Compound  Functional  Distance to the closest Cu atom at the energetically most favorable site [Å]  h_ad at the global-minimum site (zero at the clean surface's outermost atom) [Å]  Bader partial charge at the energetically preferred site [e]  Absolute Hirshfeld spin moment of the adatom at its most stable site [Bohr magnetons]
a single Cu adatom on Cu(100) under 3% of biaxial compression  r²SCAN+rVV10  2.39  1.66  -0.01  0.00